Relaxed structures from a DFT study of these cases:
- N on O's site with added H near the interface of amorphous Al2O3 on amorphous InGaZnO4
- N on O's site near the interface of amorphous Al2O3 on amorphous InGaZnO4

They can include metastable forms and reference structures, such as a clean host or a free molecule. Learned potentials proposed many of the starting structures, and made any amorphous part.

A periodic cell (Al52Ga20HIn20NO157Zn20), relaxed in r2SCAN:
271
Lattice="11 0 0 0 11 0 0 0 25.6374" pbc="T T T"
N 5.331 7.017 0.074
O 0.253 9.92 0.236
Ga 8.257 3.763 0.272
O 7.513 9.454 0.286
In 2.553 3.925 0.498
Zn 6.932 0.268 0.694
Zn 3.553 0.524 0.666
Ga 5.589 5.354 0.984
O 8.9 5.36 1.017
O 5.888 3.298 1.149
In 3.509 7.455 1.096
O 1.351 7.716 1.147
In 9.383 9.097 1.062
In 10.902 6.138 1.172
O 3.084 2.186 1.626
O 9.053 2.697 1.59
Zn 10.953 2.899 1.637
O 3.764 5.257 1.553
O 3.304 9.825 1.597
O 0.383 0.979 1.733
Zn 1.437 9.644 1.846
O 0.848 4.488 2.203
O 5.789 0.329 2.343
O 8.753 10.634 2.44
Ga 5.764 2.166 2.539
O 9.602 7.545 2.53
O 6.347 5.681 2.773
Zn 8.368 5.82 2.877
Ga 10.33 0.322 3.075
O 4.274 7.721 3.086
Ga 2.818 2.044 3.426
Zn 8.828 2.915 3.492
O 0.351 9.742 3.489
In 4.233 9.903 3.482
O 1.017 6.745 3.721
O 7.124 2.138 3.798
Zn 4.881 4.756 3.802
O 4.561 2.731 3.855
Ga 1.301 4.9 3.978
Ga 10.684 7.99 3.975
In 7.33 10.967 4.123
O 2.874 0.389 4.166
O 9.285 4.614 4.208
Zn 2.84 7.152 4.279
In 5.996 7.353 4.305
O 1.611 3.029 4.351
O 10.073 1.5 4.463
O 5.984 9.43 4.462
O 3.157 5.229 4.586
O 7.888 6.963 5.014
Zn 1.557 10.216 5.027
O 2.921 8.869 5.124
O 6.114 4.329 5.436
Ga 5.705 2.509 5.458
O 8.726 10.09 5.451
Zn 0.125 2.958 5.666
O 10.616 8.153 5.777
O 6.575 0.972 5.936
O 0.807 4.922 5.905
In 8.22 5.045 5.918
O 5.019 6.88 6.133
In 2.778 4.09 6.386
In 9.738 0.566 6.456
O 4.145 2.383 6.575
In 8.628 8.275 6.593
Zn 0.243 6.555 6.734
O 0.784 10.772 6.721
In 3.833 8.336 6.936
O 9.725 2.634 7.022
Zn 2.74 0.973 7.081
O 1.493 2.546 7.172
Zn 5.614 5.425 7.333
O 4.114 10.441 7.301
O 9.354 6.327 7.378
O 1.708 7.71 7.609
In 6.32 10.866 7.648
O 7.382 4.428 7.738
O 7.01 8.86 7.802
Ga 0.784 9.324 7.891
O 3.983 4.548 8.041
O 8.413 0.429 8.119
In 8.066 2.565 8.477
Ga 4.402 2.744 8.542
O 6.059 1.895 8.648
O 10.089 9.067 8.627
In 0.229 3.062 8.796
Zn 8.469 5.529 8.994
O 4.163 8.362 9.042
O 3.304 1.208 9.122
O 5.93 6.137 9.238
Ga 3.848 10.263 9.213
O 1.926 9.801 9.341
O 10.916 1.149 9.578
O 9.397 3.821 9.612
Zn 2.244 7.64 9.578
In 6.278 8.176 9.651
O 5.662 10.419 9.81
O 1.712 3.9 9.975
In 9.339 10.909 9.953
Zn 1.618 0.545 10.136
Ga 9.974 7.899 10.13
O 8.306 7.072 10.217
Ga 4.693 5.301 10.305
O 4.553 3.433 10.368
O 0.489 6.938 10.368
Zn 6.095 1.287 10.558
O 8.053 1.483 10.577
O 3.205 6.429 10.746
Ga 2.893 3.002 11.167
O 9.769 9.373 11.297
In 1.255 5.349 11.562
O 2.193 1.405 11.722
In 9.19 2.83 11.674
O 3.385 9.364 11.838
Zn 7.532 6.261 11.95
O 5.901 8.496 11.939
O 5.448 5.932 11.987
Ga 4.233 7.515 11.969
O 10.97 3.684 12.138
O 5.229 1.237 12.253
O 8.156 4.524 12.387
Zn 5.007 10.34 12.377
O 2.862 4.242 12.501
O 10.161 1.125 12.802
Ga 0.987 1.283 13.096
Ga 9.819 8.913 13.088
O 8.313 7.738 13.193
Ga 2.305 9.116 13.339
Zn 4.362 4.906 13.421
O 0.575 8.252 13.409
O 3.289 7.337 13.511
O 0.63 5.572 13.64
Ga 5.938 2.053 13.706
Ga 6.704 8.435 13.744
O 7.797 2.19 13.789
Al 0.032 3.965 13.885
O 1.549 10.754 13.947
O 5.893 3.862 14.009
Al 7.789 4.056 14.048
O 6.255 10.185 14.053
O 1.043 2.607 14.354
Al 0.689 6.95 14.639
O 9.533 9.918 14.577
In 9.323 1.05 14.783
O 9.513 3.837 14.822
O 7.501 5.567 15.026
O 3.13 9.213 15.116
O 5.762 7.601 15.204
Al 3.672 7.492 15.336
O 5.332 1.449 15.393
O 4.16 5.687 15.361
O 10.238 7.21 15.585
O 2.006 6.749 15.745
Al 1.974 10.419 15.689
Al 6.19 10.918 15.661
Al 5.863 5.653 15.814
O 3.096 3.4 15.884
Al 8.678 6.47 16.041
Al 9.87 8.948 16.033
Al 1.431 2.518 16.125
O 7.846 0.269 16.197
Al 2.514 5.057 16.16
O 2.271 0.986 16.337
O 8.223 8.229 16.341
O 10.562 1.857 16.437
O 0.734 4.254 16.407
O 0.5 9.627 16.403
Al 4.609 2.737 16.46
Al 9.878 3.571 16.666
O 5.775 4.074 16.783
O 5.537 9.742 16.788
Al 6.531 8.207 16.889
O 8.113 2.781 17.163
O 8.952 5.123 17.18
O 6.681 6.379 17.345
O 4.011 7.645 17.337
Al 7.326 4.282 17.601
Al 7.937 1.143 17.727
O 2.759 10.132 17.725
O 2.632 5.221 17.934
Al 4.235 9.289 17.901
O 4.291 1.919 17.98
O 1.552 2.518 18.13
Al 1.03 9.527 18.123
Al 2.649 1.014 18.194
O 10.284 3.459 18.526
Al 1.141 4.303 18.505
Al 2.85 6.865 18.457
O 6.5 0.566 18.583
O 1.444 7.894 18.616
O 10.245 9.038 18.59
O 9.325 0.766 18.747
Al 10.895 1.768 18.687
O 6.782 8.515 18.662
O 0.868 0.166 18.857
O 0.106 5.718 18.851
Al 7.23 6.812 19.097
Al 9.464 5.009 19.23
O 7.509 4.671 19.311
O 8.953 6.808 19.338
Al 10.726 7.387 19.286
Al 5.111 1.476 19.515
Al 6.397 10.045 19.625
Al 9.496 10.246 19.631
O 4.651 9.377 19.663
O 3.384 0.788 19.944
O 3.523 6.714 20.105
O 1.812 4.242 20.326
O 6.038 6.364 20.32
O 6.008 2.789 20.439
O 7.979 9.994 20.427
O 0.411 1.875 20.488
Al 0.941 0.163 20.732
Al 6.218 4.592 20.738
O 1.978 9.682 20.806
O 5.742 0.334 20.881
O 9.782 4.698 20.966
O 0.117 7.421 21.021
Al 3.694 10.273 20.988
Al 2.921 5.386 21.082
O 10.368 10.394 21.12
Al 4.903 7.441 21.166
Al 1.263 3 21.461
O 4.373 4.478 21.597
Al 6.657 1.679 21.771
Al 0.076 5.751 21.839
Al 1.654 8.143 21.804
O 6.321 8.663 21.781
O 3.635 8.45 22.075
Al 7.753 9.707 22.124
O 8.28 2.372 22.237
O 1.867 6.276 22.198
O 7.177 4.86 22.279
Al 8.86 4.223 22.414
O 1.02 0.401 22.535
O 2.649 2.441 22.492
O 0.468 3.993 22.657
H 5.903 8.804 22.669
O 3.895 10.99 22.721
Al 4.135 3.288 22.875
O 5.078 6.635 22.917
Al 10.629 10.235 22.904
O 7.12 0.144 23.02
O 9.108 9.085 23.039
O 5.576 2.258 23.107
O 9.79 5.924 23.114
Al 2.472 0.84 23.295
O 0.74 8.83 23.28
Al 6.488 5.819 23.649
Al 5.392 0.017 23.687
Al 9.264 7.444 23.775
Al 4.142 7.911 23.764
Al 8.691 1.704 23.853
O 7.548 7.187 24.141
O 5.409 9.229 24.123
O 10.015 0.549 24.186
O 9.321 3.531 24.201
Al 0.096 3.947 24.343
O 4.071 3.533 24.636
O 2.745 8.04 24.752
O 6.64 4.531 24.92
O 2.145 0.534 24.958
Al 5.741 2.717 25
Al 1 8.39 25.021
O 5.201 0.86 25.248
O 7.503 1.952 25.17
O 0.989 5.163 25.232
O 10.232 7.665 25.248
Al 6.519 8.244 25.173
O 0.61 2.594 25.354
Al 0.444 0.756 25.506

A periodic cell (Al52Ga20HIn20NO157Zn20), relaxed in r2SCAN:
271
Lattice="11 0 0 0 11 0 0 0 25.6374" pbc="T T T"
Ga 8.284 3.75 0.218
N 5.445 6.984 0.222
O 0.273 9.927 0.222
O 7.528 9.453 0.282
In 2.446 3.8 0.354
Zn 6.875 0.242 0.647
Zn 3.545 0.545 0.648
Ga 5.695 5.322 1.035
O 8.916 5.342 1.025
In 3.598 7.621 1.001
In 9.395 9.098 1.042
In 10.927 6.156 1.144
O 1.413 7.717 1.091
O 5.824 3.316 1.162
O 3.663 5.259 1.433
O 3.071 2.21 1.623
O 9.009 2.696 1.594
Zn 10.9 2.908 1.622
O 3.327 9.836 1.576
O 0.361 0.999 1.703
Zn 1.448 9.637 1.816
O 0.843 4.475 2.186
O 5.796 0.325 2.33
H 3.438 5.156 2.374
Ga 5.805 2.159 2.544
O 9.63 7.532 2.522
O 8.799 10.593 2.469
O 6.365 5.594 2.858
Zn 8.427 5.789 2.899
O 4.304 7.702 3.048
Ga 10.37 0.31 3.075
Ga 2.842 2.04 3.424
Zn 8.841 2.893 3.506
O 0.398 9.732 3.478
In 4.263 9.895 3.468
O 1.045 6.739 3.684
O 7.152 2.093 3.811
O 4.597 2.696 3.874
Ga 1.256 4.889 3.962
Ga 10.713 7.988 3.962
O 2.883 0.366 4.12
Zn 5.078 4.696 4.075
In 7.383 10.924 4.111
O 9.34 4.581 4.236
Zn 2.87 7.137 4.238
In 6.029 7.346 4.297
O 1.64 3.023 4.37
O 3.209 5.184 4.41
O 6.019 9.404 4.431
O 10.104 1.482 4.467
O 7.903 6.907 5.049
Zn 1.598 10.189 5.026
O 2.965 8.841 5.107
Ga 5.707 2.385 5.496
O 8.766 10.064 5.473
O 6.211 4.183 5.566
Zn 0.12 2.948 5.667
O 10.649 8.13 5.76
O 6.588 0.866 5.926
O 0.861 4.934 5.875
In 8.301 4.999 5.98
O 5.012 6.799 6.099
In 2.791 4.026 6.303
In 9.75 0.562 6.474
O 4.119 2.3 6.551
In 8.671 8.248 6.613
Zn 0.304 6.558 6.742
O 0.82 10.761 6.715
In 3.865 8.297 6.931
O 9.682 2.653 6.99
Zn 2.701 0.936 7.108
O 1.47 2.543 7.168
O 4.12 10.405 7.297
Zn 5.641 5.41 7.401
O 9.434 6.303 7.396
O 1.74 7.711 7.605
In 6.34 10.824 7.67
O 7.428 4.476 7.815
O 7.024 8.81 7.805
O 3.974 4.502 7.947
Ga 0.806 9.32 7.901
O 8.422 0.426 8.132
In 8.068 2.572 8.5
Ga 4.388 2.734 8.525
O 6.058 1.896 8.617
O 10.103 9.053 8.608
In 0.256 3.054 8.82
Zn 8.568 5.523 9.04
O 4.179 8.345 9.039
O 3.303 1.192 9.114
Ga 3.858 10.242 9.205
O 5.89 6.126 9.278
O 1.94 9.784 9.353
O 10.947 1.107 9.516
O 9.436 3.798 9.629
Zn 2.262 7.623 9.581
In 6.288 8.156 9.673
O 5.676 10.415 9.793
O 1.728 3.903 9.99
In 9.346 10.927 9.974
Ga 9.99 7.908 10.132
Zn 1.63 0.52 10.161
O 8.322 7.073 10.222
O 4.547 3.435 10.347
Ga 4.709 5.295 10.399
O 0.496 6.931 10.357
Zn 6.088 1.287 10.542
O 8.049 1.501 10.573
O 3.21 6.434 10.772
Ga 2.901 2.999 11.181
O 9.781 9.382 11.293
In 1.258 5.352 11.579
O 2.182 1.41 11.729
In 9.176 2.828 11.719
O 3.38 9.381 11.847
O 5.898 8.508 11.933
O 5.454 5.949 12.04
Zn 7.544 6.284 11.981
Ga 4.23 7.536 11.99
O 5.219 1.25 12.233
O 10.96 3.7 12.151
O 8.143 4.535 12.385
Zn 4.994 10.354 12.4
O 2.885 4.253 12.498
O 10.153 1.121 12.799
Ga 0.978 1.287 13.113
Ga 9.816 8.935 13.095
O 8.307 7.765 13.185
O 0.563 8.263 13.409
Ga 2.293 9.131 13.352
Zn 4.347 4.923 13.476
O 3.277 7.349 13.519
O 0.627 5.589 13.641
Ga 5.932 2.059 13.693
O 7.796 2.197 13.765
Ga 6.7 8.449 13.759
Al 0.024 3.985 13.904
O 5.888 3.862 14.001
O 6.253 10.208 14.038
O 1.534 10.761 13.961
Al 7.77 4.073 14.052
O 1.044 2.627 14.344
Al 0.669 6.966 14.649
O 9.511 9.932 14.581
In 9.306 1.062 14.804
O 9.492 3.843 14.818
O 7.483 5.59 15.018
O 3.132 9.236 15.107
O 5.755 7.621 15.205
Al 3.667 7.517 15.348
O 5.32 1.464 15.376
O 4.157 5.71 15.374
O 10.214 7.219 15.59
O 1.996 6.774 15.741
Al 1.975 10.431 15.718
Al 6.181 10.936 15.652
Al 5.859 5.684 15.84
O 3.09 3.43 15.882
Al 9.851 8.962 16.043
Al 1.423 2.546 16.118
Al 8.649 6.484 16.06
O 7.826 0.279 16.208
Al 2.498 5.083 16.165
O 2.262 1.019 16.319
O 8.206 8.249 16.342
O 10.56 1.878 16.422
O 0.718 4.28 16.377
O 0.478 9.637 16.399
Al 4.597 2.746 16.457
Al 9.861 3.577 16.667
O 5.767 4.087 16.784
O 5.53 9.759 16.763
Al 6.525 8.241 16.916
O 8.094 2.756 17.171
O 8.924 5.115 17.173
O 6.676 6.406 17.349
O 3.999 7.678 17.32
Al 7.317 4.253 17.614
O 2.719 10.146 17.662
Al 7.889 1.12 17.769
O 2.613 5.257 17.933
Al 4.216 9.34 17.862
O 4.282 1.904 17.963
O 1.54 2.551 18.116
Al 1.001 9.543 18.123
Al 2.622 1.034 18.184
O 10.273 3.471 18.519
Al 1.137 4.327 18.516
Al 2.852 6.903 18.46
O 1.423 7.91 18.615
O 10.214 9.055 18.589
O 6.48 0.527 18.652
O 9.327 0.776 18.728
Al 10.881 1.781 18.676
O 6.781 8.525 18.684
O 0.867 0.194 18.833
O 0.084 5.725 18.858
Al 7.212 6.827 19.11
Al 9.444 5.009 19.236
O 7.511 4.642 19.316
O 8.935 6.805 19.332
Al 10.7 7.399 19.278
Al 5.091 1.439 19.505
O 4.574 9.448 19.59
Al 9.464 10.271 19.643
Al 6.354 9.93 19.811
O 3.33 0.818 19.942
O 3.541 6.747 20.092
O 1.826 4.266 20.319
O 6.022 6.329 20.309
O 5.963 2.789 20.424
O 0.407 1.895 20.477
O 7.986 10.159 20.503
Al 0.944 0.187 20.718
Al 6.197 4.582 20.727
O 1.955 9.704 20.781
O 5.645 0.349 20.943
O 9.758 4.7 20.977
O 0.085 7.425 21.013
Al 3.683 10.283 20.974
Al 2.933 5.43 21.07
O 10.399 10.382 21.09
Al 4.975 7.505 21.163
Al 1.279 3.013 21.44
O 6.245 8.763 21.473
O 4.367 4.513 21.616
Al 6.608 1.682 21.744
Al 0.07 5.753 21.829
Al 1.631 8.159 21.756
O 3.607 8.491 21.992
Al 7.617 9.629 22.139
O 8.241 2.347 22.208
O 1.859 6.304 22.177
O 7.156 4.85 22.279
Al 8.818 4.167 22.39
O 0.989 0.412 22.541
O 2.651 2.44 22.481
O 0.487 4.003 22.635
O 3.857 10.965 22.758
Al 4.127 3.299 22.857
O 5.098 6.714 22.943
Al 10.589 10.222 22.862
O 9.061 9.069 23.006
O 7.127 0.157 23.074
O 5.575 2.296 23.106
O 9.835 5.913 23.151
Al 2.448 0.846 23.287
O 0.719 8.83 23.256
Al 6.482 5.828 23.635
Al 4.16 8.081 23.622
Al 5.377 10.978 23.682
Al 8.561 1.564 23.796
Al 9.277 7.446 23.756
O 7.563 7.174 24.133
O 9.968 0.519 24.179
O 9.276 3.526 24.162
O 5.408 9.25 24.211
Al 0.021 4 24.29
O 4.051 3.55 24.626
O 2.801 8.128 24.692
O 6.634 4.532 24.927
O 2.122 0.607 24.965
Al 5.726 2.727 24.986
Al 1.026 8.406 24.981
O 5.178 0.878 25.231
O 7.475 1.954 25.176
O 0.971 5.167 25.203
O 10.245 7.676 25.242
Al 6.536 8.229 25.164
O 0.552 2.629 25.323
Al 0.401 0.767 25.471

A periodic cell (Al52Ga20HIn20NO157Zn20), relaxed in r2SCAN:
271
Lattice="11 0 0 0 11 0 0 0 25.6374" pbc="T T T"
O 7.589 9.495 0.231
O 0.29 9.909 0.243
Ga 8.307 3.755 0.297
N 5.565 7.014 0.412
In 2.574 3.937 0.538
Zn 6.965 0.274 0.687
Zn 3.576 0.531 0.676
O 8.954 5.346 1.06
In 3.601 7.473 1.081
O 1.416 7.703 1.114
In 9.42 9.093 1.063
O 5.89 3.316 1.176
Ga 5.602 5.328 1.202
In 10.95 6.14 1.168
O 3.102 2.18 1.644
O 9.073 2.676 1.605
Zn 10.976 2.883 1.638
O 3.742 5.285 1.588
O 3.345 9.817 1.594
O 0.401 0.968 1.737
Zn 1.478 9.613 1.847
O 0.874 4.47 2.201
O 5.821 0.335 2.329
O 9.641 7.539 2.533
O 8.794 10.608 2.468
Ga 5.798 2.166 2.564
Zn 8.424 5.81 2.923
O 6.388 5.582 2.958
Ga 10.37 0.304 3.093
O 4.301 7.715 3.123
Ga 2.847 2.028 3.443
Zn 8.853 2.895 3.511
O 0.395 9.723 3.491
In 4.268 9.885 3.487
O 1.04 6.723 3.708
O 7.155 2.116 3.822
O 4.59 2.704 3.891
Zn 4.929 4.725 4.003
Ga 1.327 4.879 3.981
Ga 10.717 7.979 3.985
In 7.375 10.951 4.132
O 2.905 0.366 4.169
O 9.321 4.582 4.249
Zn 2.858 7.137 4.27
In 6.037 7.351 4.326
O 1.631 3.011 4.359
O 10.101 1.479 4.483
O 6.026 9.423 4.459
O 3.169 5.215 4.633
O 7.931 6.941 5.046
Zn 1.59 10.197 5.035
O 2.94 8.844 5.145
Ga 5.703 2.443 5.507
O 8.762 10.077 5.482
O 6.142 4.251 5.554
Zn 0.119 2.948 5.659
O 10.655 8.138 5.786
O 6.583 0.917 5.947
O 0.81 4.899 5.904
In 8.255 5.021 5.961
O 5.057 6.845 6.149
In 2.765 4.064 6.417
In 9.758 0.555 6.495
O 4.126 2.347 6.594
In 8.667 8.262 6.622
Zn 0.268 6.531 6.743
O 0.814 10.756 6.728
In 3.854 8.296 6.947
O 9.714 2.631 7.031
Zn 2.731 0.933 7.091
O 1.481 2.523 7.179
O 4.132 10.402 7.316
Zn 5.636 5.391 7.367
O 9.395 6.311 7.406
O 1.726 7.674 7.615
In 6.331 10.834 7.668
O 7.421 4.436 7.795
O 7.024 8.832 7.81
Ga 0.792 9.289 7.878
O 8.415 0.419 8.149
O 3.982 4.522 8.064
In 8.067 2.559 8.506
O 6.055 1.883 8.643
Ga 4.389 2.713 8.556
O 10.093 9.045 8.608
In 0.225 3.048 8.794
Zn 8.521 5.518 9.029
O 3.304 1.172 9.116
O 4.173 8.328 9.057
Ga 3.852 10.223 9.225
O 5.918 6.115 9.257
O 1.927 9.763 9.335
O 10.917 1.121 9.543
O 9.423 3.812 9.645
Zn 2.228 7.609 9.581
In 6.287 8.149 9.651
O 5.669 10.398 9.826
O 1.682 3.892 9.997
In 9.326 10.934 10
Zn 1.618 0.519 10.097
Ga 9.967 7.9 10.121
O 8.299 7.071 10.224
Ga 4.663 5.279 10.294
O 4.53 3.41 10.384
O 0.467 6.923 10.374
Zn 6.085 1.284 10.551
O 8.037 1.518 10.583
O 3.179 6.399 10.749
Ga 2.868 2.997 11.181
O 9.741 9.366 11.291
In 1.201 5.323 11.583
O 2.167 1.389 11.685
In 9.182 2.854 11.704
O 3.384 9.355 11.795
Zn 7.505 6.271 11.947
Ga 4.215 7.498 11.949
O 5.893 8.473 11.946
O 5.419 5.918 11.988
O 5.198 1.22 12.232
O 10.951 3.678 12.241
Zn 5.011 10.32 12.344
O 8.108 4.533 12.382
O 2.824 4.223 12.527
O 10.103 1.066 12.737
Ga 0.924 1.266 13.017
Ga 9.791 8.931 13.088
O 8.302 7.735 13.209
Ga 2.289 9.122 13.29
Zn 4.35 4.888 13.398
O 0.547 8.277 13.393
O 3.253 7.358 13.486
O 0.607 5.607 13.638
Ga 5.92 2.036 13.671
Ga 6.691 8.434 13.745
O 7.774 2.181 13.756
O 1.523 10.75 13.882
O 5.864 3.841 14.011
Al 0.059 3.992 14.024
Al 7.748 4.055 14.039
O 6.255 10.189 14.04
O 0.982 2.511 14.323
Al 0.661 6.99 14.628
O 9.485 9.932 14.58
In 9.307 1.066 14.76
O 9.442 3.81 14.82
O 7.468 5.573 15.026
O 3.12 9.242 15.081
O 5.739 7.606 15.203
O 4.124 5.7 15.32
Al 3.651 7.515 15.298
O 5.317 1.448 15.362
O 10.219 7.244 15.591
Al 1.946 10.444 15.615
Al 6.189 10.93 15.642
O 1.981 6.788 15.738
O 3.073 3.403 15.814
Al 5.824 5.685 15.801
Al 8.659 6.49 16.014
Al 9.832 8.979 16.049
Al 1.409 2.52 16.065
O 0.67 4.265 16.096
Al 2.456 5.053 16.06
O 7.829 0.308 16.202
O 2.251 0.997 16.29
O 8.19 8.237 16.341
Al 4.598 2.763 16.391
O 0.473 9.672 16.35
O 10.532 1.87 16.455
Al 9.83 3.58 16.641
O 5.745 4.103 16.762
O 5.537 9.756 16.774
Al 6.512 8.216 16.903
O 8.079 2.815 17.209
O 8.94 5.154 17.174
O 3.969 7.672 17.272
O 6.646 6.385 17.356
Al 7.291 4.335 17.587
Al 7.901 1.16 17.748
O 2.732 10.168 17.693
O 2.528 5.213 17.835
Al 4.195 9.32 17.823
O 4.292 1.942 17.911
O 1.537 2.573 18.044
Al 2.634 1.055 18.126
Al 0.986 9.588 18.059
Al 2.729 6.884 18.293
O 10.319 3.515 18.483
O 1.37 7.954 18.544
O 10.18 9.096 18.533
O 6.487 0.556 18.631
Al 10.882 1.788 18.622
Al 1.151 4.302 18.596
O 9.319 0.817 18.739
O 6.744 8.511 18.688
O 0.866 0.203 18.819
O 0.128 5.75 18.89
Al 7.208 6.807 19.118
Al 9.468 5.045 19.203
O 7.493 4.726 19.309
O 8.943 6.832 19.323
Al 10.695 7.445 19.261
Al 5.112 1.531 19.451
O 4.552 9.358 19.613
Al 9.478 10.304 19.638
Al 6.386 9.982 19.768
O 3.33 0.905 19.876
O 3.453 6.743 19.912
O 1.889 4.21 20.304
O 5.941 6.379 20.311
O 0.434 1.911 20.436
O 5.949 2.839 20.456
O 7.991 10.184 20.496
Al 0.975 0.195 20.703
Al 6.244 4.634 20.736
Al 4.839 7.778 20.699
O 2.084 9.758 20.85
O 5.565 0.371 20.855
O 9.777 4.703 20.938
Al 3.766 10.496 20.929
Al 2.897 5.478 20.997
O 0.1 7.489 20.992
O 10.447 10.362 21.065
O 6.203 8.777 21.419
Al 1.293 2.991 21.46
O 4.321 4.652 21.735
Al 6.594 1.661 21.81
Al 0.044 5.793 21.805
Al 1.663 8.178 21.771
O 3.631 8.201 22.008
O 1.816 6.282 22.125
Al 7.583 9.615 22.123
O 8.253 2.353 22.246
O 7.207 4.895 22.268
Al 8.881 4.191 22.393
O 0.999 0.462 22.518
O 2.686 2.426 22.485
O 0.47 3.991 22.628
H 4.652 5.795 22.703
O 3.879 10.916 22.75
Al 4.115 3.33 22.93
Al 10.603 10.245 22.859
O 6.989 0.113 22.976
O 9.059 9.09 22.974
O 5.588 2.38 23.107
O 9.784 5.947 23.085
Al 2.468 0.822 23.3
O 0.752 8.856 23.264
O 5.069 6.413 23.369
Al 4.17 7.975 23.657
Al 5.367 10.865 23.744
Al 6.678 5.741 23.769
Al 9.298 7.483 23.752
Al 8.722 1.721 23.867
O 10.014 0.527 24.176
O 9.356 3.521 24.182
O 7.594 7.194 24.163
O 5.42 9.137 24.203
Al 0.135 3.923 24.327
O 4.079 3.549 24.682
O 2.816 8.043 24.718
O 6.777 4.428 24.924
O 2.16 0.518 24.962
Al 5.773 2.717 24.997
Al 1.052 8.394 25.005
O 5.202 0.852 25.22
O 7.528 1.908 25.181
O 1.011 5.143 25.221
O 10.274 7.669 25.226
Al 6.574 8.223 25.246
O 0.614 2.568 25.346
Al 0.458 0.736 25.51
